Calculated properties

Calculations on interstitial H in a non-crystalline In-Ga-Zn mixed oxide (In:Ga:Zn = 4:1:1 by moles of metal) (structure 6, 174 atoms per cell, E_F = E_C, μ = ½E(H2)) with HSE06 (relaxed in HSE06) (remark: a learned potential made the glass; the activation energy is too high, to judge by measurements) yield a lowest formation energy plus long-range migration barrier (charge +1) of -0.08 eV.
With ωB97M-V//r2SCAN+rVV10, we obtain for the reaction Mn* + 2 Cl* + H(Me2amd)(g) → Mn vacancy + MnCl(Me2amd)(g) + HCl(g) (Me2amd = N,N'-dimethylacetamidinate) at a top Mn atom (originally bonded to 5 Cl) on MnCl2 (10-14) (1.58 nm² supercell) (remark: r2SCAN+rVV10 missed its lab check on which materials etch) an overall reaction energy per atom removed of 3.43 eV.
Calculations on a Zn atom (bonded to 4 O; 3.44 Å from the defect) at an O vacancy holding one H (charge +1; as H on metal; the missing O was bonded to 1 In and 3 Zn; nearest metals Zn at 2.1 Å, Zn at 2.2 Å, Zn at 2.4 Å, In at 2.4 Å and Zn at 3.1 Å) in amorphous InZnO_x (In/Zn = 1/5) with r²SCAN (remark: not checked against measurements; a learned potential made the glass; without the cell's charged background, about 0.2 eV higher per unit of positive charge; with the core hole its sign may differ) yield an initial-state Zn 1s binding-energy shift (relative to its element's mean in the defect-free film) of 0.13 eV and an initial-state Zn 1s binding-energy shift (relative to the same atom without the defect) of 0.41 eV.
Calculations on Pt on Ga's site in wurtzite GaN (space group P63mc) (charge -1, spin 1, about C3v symmetry, nucleus: N with 3 Ga at 1.90 Å and 1 Pt at 2.09 Å, 2.09 Å from the atom with the most spin) with r2SCAN on HSE06 geometries (remark: in a test radical the isotropic part was over 25% off the all-electron value) yield an isotropic ¹⁴N hyperfine coupling a of 1.36 MHz and an axial ¹⁴N hyperfine coupling b (A∥ = a + 2b) of -1.77 MHz.
Calculations on chlorine-doped cubic-phase ZnS (F-43m) (Cl on 3.12% of S sites, 8.0×10²⁰ Cl atoms per cm³) (neutral dopants on a regular lattice, r2SCAN cell of the dopant-free crystal, SOC off) with HSE06 on r2SCAN geometries (remark: not checked against measurements) yield a shift of the valence band edge on doping (aligned at the host's cores) of -0.068 eV, a spectral weight kept by the valence band edge of 97 %, a share of the valence band edge on Cl of 0.6 %, a shift of the conduction band edge on doping (aligned at the host's cores) of -0.169 eV, a spectral weight kept by the conduction band edge of 99 % and a share of the conduction band edge on Cl of 1.7 %.
Calculations on a Ga atom (bonded to 4 O; 2.96 Å from the defect) at interstitial H (charge -1; as H on metal; nearest metals Ga at 1.6 Å, Ga at 2.5 Å, Ga at 2.9 Å, Ga at 3.0 Å and Ga at 3.2 Å) in amorphous GaZnO_x (Ga/Zn = 2/1) with HSE06 on r2SCAN geometries (remark: such values missed their lab check; a learned potential made the glass; usually not the lowest form at this charge) yield a quadrupole coupling C_Q of ⁷¹Ga of -19.5 MHz.
Calculations on the complex formed by As substituting for Si and a Si-on-C antisite defect in 4H-carborundum (4H polytype, charge -1, on the C site with 4 Si at 1.88 to 1.90 Å and the Si site with 4 C at 1.88 to 1.89 Å, atom: C with 3 Si at 1.83 to 1.87 Å and 1 As at 2.06 Å, 2.1 Å from the defect) with HSE06 ΔSCF on r2SCAN geometries (remark: such values missed their lab check) yield a core-level C 1s binding-energy shift (relative to the same site in the perfect crystal) of -1.19 eV and a core-level C 1s binding-energy shift (relative to the mean over C's sites in the perfect crystal) of -1.16 eV.
With r²SCAN, we obtain for the complex formed by Si substituting for Ga and a H interstitial in zinc-blende gallium monophosphide (charge 0, C3v symmetry, local vibrational mode: the 4th highest of 4, mostly of atoms other than the defect's H and Si, in a phonon gap) a share of the mode's kinetic energy (on a P 2.62 Å from the defect's Si) of 0.64, a share of the mode's kinetic energy (on a nearby Ga, the highest in share of 3 such) of 0.08, a share of the mode's kinetic energy (on a nearby Ga, the 2nd highest in share of 3 such) of 0.08 and a share of the mode's kinetic energy (on a nearby Ga, the 3rd highest in share of 3 such) of 0.08.
With HSE06, we obtain for the complex formed by W substituting for Hf and an O vacancy in hafnium zirconate (HfZrO4) (space group No. 7) (alloy with ordered site occupancies, energetically preferred defect structure taken separately for each charge) (remark: the spin is unsure; not checked against measurements) a change in formation energy at a hydrostatic volume change of -1.5% (charge +2, Fermi level at the valence band top) of -111 meV, a change in formation energy at a hydrostatic volume change of +1.5% (charge +2, Fermi level at the valence band top) of 84 meV, a change in formation energy at -2% biaxial strain in the (001) plane (charge +2, Fermi level at the valence band top) of -121 meV, a change in formation energy at +2% biaxial strain in the (001) plane (charge +2, Fermi level at the valence band top) of -30 meV, a change in formation energy at -1% strain under uniaxial stress along [100] (charge +2, Fermi level at the valence band top) of 34 meV and a change in formation energy at +1% strain under uniaxial stress along [100] (charge +2, Fermi level at the valence band top) of -46 meV.
With HSE06, we obtain for an O-vacancy–F complex near the SiO2/Si0.75Ge0.25(001) interface (Si0.75Ge0.25 strained to Si) (0.4 Å from interface 1 on the amorphous SiO2 side) (remark: one site in one model) a net spin moment (charge state +1) of 0.00 μB, a length of the F atom's shortest bond, to Si (charge state +1) of 1.706 Å and an intrinsic atomic orbital (IAO) charge of the F atom (charge state +1) of -0.46 e.
Calculations on the reaction O-ZnMe* + H2O → O-Zn(OH)* + CH4 (co-reactant's ligand exchange; following O-H* + ZnMe2 → O-ZnMe* + CH4; the grafted Zn is bonded to one O and one OH of the surface) on bixbyite In2O3(111) ALD starting surface with 3.4 bridging hydroxyls (OH) per nm² (1.78 nm² supercell) with r2SCAN+rVV10 yield a H-C distance at the transition state (a bond that the reaction forms) of 1.34 Å, a Zn-O distance at the transition state (a bond that the reaction forms) of 2.44 Å, a O-H distance at the transition state (a bond that the reaction breaks) of 1.35 Å, a Zn-C distance at the transition state (a bond that the reaction breaks) of 2.08 Å and a lower bound on the transition state's imaginary frequency of 1103 cm-1.
With r2SCAN ΔSCF on r2SCAN+rVV10 geometries, we obtain for a Ta atom (bonded to 5 F, and to O of the surface) of intact adsorbed TaF5 on Si(100)-(2×1):H,OH with one of each on every dimer and all OH along the same edge of the row (coverage 0.85 × 10¹⁴ cm⁻²) (remark: not checked against measurements; the surface is metastable, as it has a lower form; less sure for a transition metal in a compound) an initial-state part of the Ta 4f7/2 shift (relative to Ta bonded to 5 F in gaseous TaF5) of -1.05 eV.
With r²SCAN, we obtain for a Ga atom (bonded to 4 O at 1.84 to 1.87 Å) in melt-quenched amorphous InGaZnO4 (quench rate 3 K/ps) (sample 6, generated by quenching, no defect introduced) (remark: such values missed their lab check; a learned potential made the glass) a quadrupole coupling C_Q of ⁷¹Ga of 10.9 MHz and a field-gradient asymmetry η of 0.69.
Calculations on the reaction Sn* + 4 F* + 3 HBr(g) → Sn vacancy + SnFBr3(g) + 3 HF(g) at a top Sn atom (originally bonded to 6 F) on SnF4 (001) (1.65 nm² supercell) with HSE06-D3(BJ)//r2SCAN+rVV10 (remark: r2SCAN+rVV10 missed its lab check on which materials etch) yield an overall reaction energy per atom removed of 2.04 eV.
Calculations on the complex formed by C substituting for O and an O vacancy in monoclinic hafnium(IV) oxide (first O site 3-coordinate by Hf, mean 2.08 Å, second O site 3-coordinate by Hf, mean 2.08 Å, spin-only moments 1 μB (charge +3) and 0 μB (charge +2), charge +2 in a higher-lying local minimum) with DD-r2SCAN (remark: it has rearranged away from the named sites; one charge is never the lowest (negative U); the host also self-traps holes; such values missed their lab check) yield a vertical emission energy if radiative (hole capture at charge +2) of 2.09 eV and a vertical photoionization energy (hole release from charge +3) of 4.53 eV.
Calculations on the reaction HCOOH* → COOH* + H* on Ir(211) precovered with 9.1 CO per nm² (1.09 nm² cell) with r2SCAN+rVV10//rev-vdW-DF2 (remark: not checked against measurements) yield a reaction energy (each species adsorbed separately) of -0.55 eV.
With TASK on r2SCAN geometries, we obtain for GaN (hexagonal, P63mc) with 6.25% Bi occupancy on the N site (2.7×10²¹ cm⁻³) (neutral dopants on a regular lattice, r2SCAN cell of the dopant-free crystal, SOC off) (remark: not checked against measurements) a band velocity relative to the undoped band's (corrected for the array's band folding, conduction band, at the level that one electron per dopant would reach) of 0.93, a spectral weight kept by the unfolded band (conduction band, at the level that one electron per dopant would reach) of 50 %, a share of the band on Bi (conduction band, at the level that one electron per dopant would reach) of 0.4 % and a share of the band on the replaced atom before doping (conduction band, at the level that one electron per dopant would reach) of 4.0 %.
With PBE0-D3(BJ)//ωB97X-D3(BJ), we obtain for the gas-phase ligand exchange In(CH3)3 + Si(CH3)3(N(CH3)2) → In(N(CH3)2)(CH3)2 + Si(CH3)4 (remark: not checked against measurements) a reaction enthalpy at 298 K of 9.5 kJ/mol.
With binary-encounter-Bethe (BEB) theory on G0W0 levels//ωB97X-D3(BJ), we obtain for gaseous AlH3(thf) (name: trihydrido(tetrahydrofuran)aluminium) (remark: not checked against measurements) an electron energy at the peak of the ionization cross section of 71 eV.
Calculations on an isolated Y adatom on a 1T-SnS2 monolayer with HSE06//r2SCAN+rVV10 (remark: the same calculation in r2SCAN+rVV10 missed its lab check on barriers; the program warned about an electronic state; may depend on the cell and k-mesh) yield a hopping diffusion barrier in the easiest direction of 0.878 eV.
With r²SCAN, we obtain for a Fe interstitial in zinc-blende cadmium monosulfide (space group No. 216) a distance from the Fe atom to its nearest neighbour, S (charge +3) of 2.32 Å, a distance from the Fe atom to its nearest neighbour, S (charge +2) of 2.39 Å and a distance from the Fe atom to its nearest neighbour, S (charge +1) of 2.25 Å.
Calculations on vanadium substituting for Ti in antiferrodistortive strontium titanium trioxide (total magnetic moment 1 μB for q = 0 and 2 μB for q = -1) with HSE06 (remark: depends on the cell's size; may include a distortion of the host itself) yield a transition level above valence band (0/-1) of 2.55 eV and a transition level below conduction band (0/-1) of 0.80 eV.
Calculations on H2* + O* → OH* + H* on an Al/Ru-terminated RuAl(110) slab with harmonic transition-state theory on optB88-vdW//rev-vdW-DF2 (remark: the same calculation in rev-vdW-DF2 missed its lab check on barriers; DFT didn't follow the whole path) yield a log10 of the forward rate constant in s⁻¹ (200 °C, per site at unit coverages) of -1.0, a log10 of the forward rate constant in s⁻¹ (300 °C, per site at unit coverages) of 1.4, a log10 of the forward rate constant in s⁻¹ (400 °C, per site at unit coverages) of 3.1 and a log10 of the backward rate constant in s⁻¹ (300 °C, per site at unit coverages) of 2.9.
With RPBE on r2SCAN geometries, we obtain for vacancy-mediated Ge diffusion in platinum dialuminide (PtAl2) (space group No. 225) (substituting for Al, as a complex with a vacant Al site) (remark: not checked against measurements; activation energies built on it missed their lab check) a migration barrier (in all three dimensions) of 1.08 eV and a top of the highest hop in which the guest moves (above the lowest guest-vacancy pair) of 1.08 eV.
Calculations on an ordered substitutional alloy with Ir occupying 1/16 of the Ru sites in elemental ruthenium (Ru) (space group No. 194) (cell formula Ru15Ir, SG P-6m2, charge 0, tensile axis [0001], other σ_ij = 0) with r²SCAN yield a volume change (at 11% tensile strain) of 6.9 %, a volume change (at 12.5% tensile strain) of 7.8 % and a volume change (at 15% tensile strain) of 9.0 %.
Calculations on an O atom (bonded to 3 In and 1 Zn at 1.94 to 2.36 Å) in amorphous indium gallium zinc oxide with an atomic ratio of In:Ga:Zn = 5:1:3 (sample 5, generated by quenching, no defect introduced) with HSE06 on r2SCAN geometries (remark: such values missed their lab check; a learned potential made the glass) yield a quadrupole coupling C_Q of ¹⁷O of 2.35 MHz.
Calculations on the reaction 5 NiAl(s) + Ni(PF3)4(g) → 4 AlF3(s) + 3 Ni2P(s) + AlP(s) with r2SCAN+rVV10//rev-vdW-DF2 (remark: this method missed its lab check, putting depositions too far uphill) yield a reaction free energy with each gas at 1 bar (200 °C) of -18.78 eV, a reaction free energy with each gas at 1 bar (300 °C) of -18.45 eV and a reaction free energy with each gas at 1 bar (400 °C) of -18.12 eV.
Calculations on the reaction Ge-Ge + H2S → Ge-SH + H-Ge of one molecule with one Ge-Ge bond in amorphous-phase GeSe (representative 2.6 Å Ge–Ge bond, attacked Ge with 3 Se + 1 Ge neighbours, leaving Ge with 2 Se + 1 Ge at 94° and 103° to the bond) with r2SCAN+rVV10 (remark: this method missed its lab check on reaction energies; a learned potential made the glass; the attacked bond doesn't fully break) yield a reaction energy (from the free gas and the empty glass, negative if favourable) of 1.40 eV.
Calculations on B4Ta3 (space group No. 71) with HSE06 (remark: not checked against measurements) yield a ballistic conductance per area (across the (001) plane) of 0.603 ×10¹⁵ S/m², a ballistic conductance per area (across the (100) plane) of 0.796 ×10¹⁵ S/m², a ballistic conductance per area (across the (010) plane) of 0.700 ×10¹⁵ S/m², a ballistic conductance per area (across the (110) plane) of 0.714 ×10¹⁵ S/m², a ballistic conductance per area (across the (101) plane) of 0.789 ×10¹⁵ S/m² and a ballistic conductance per area (across the (011) plane) of 0.695 ×10¹⁵ S/m².
With HSE06, we obtain for Be on Ga's site next to Si on Ga's site in β-Ga2O3 (space group C2/m) (charge +1, spin 1/2, on the Ga site with 4 O at a mean 1.84 Å and the Ga site with 4 O at a mean 1.84 Å, about Cs symmetry) a net spin on all the Be atoms of -0.01 electrons, a net spin on all the Ga atoms of -0.01 electrons, a net spin on all the O atoms of 1.02 electrons and a net spin on all the Si atoms of 0.00 electrons.
Calculations on As substituting for Al in sapphire (aluminum(III) oxide) (total magnetic moment 0 μB for q = -2 and 1 μB for q = -3) with HISS + one-dimensional multiphonon theory with HSE06 coupling (remark: one charge is never the lowest (negative U); the carrier changes its orbital on the way; such values missed their lab check badly, and real capture can be far faster) yield a direct multiphonon capture cross-section at 300 K (electron capture at charge -2) of 6.6e-22 cm².
Calculations on the reaction 5 Ti(N(CH3)2)4(g) + 3 SiH3CH3(g) → Ti5Si3(s) + 20 CH3NCH2(g) + 13 H2(g) + 3 CH4(g) with CCSD(T) with measured sublimation enthalpies and rev-vdW-DF2's formation energy of the solid yield a reaction enthalpy at 298 K of 22.21 eV.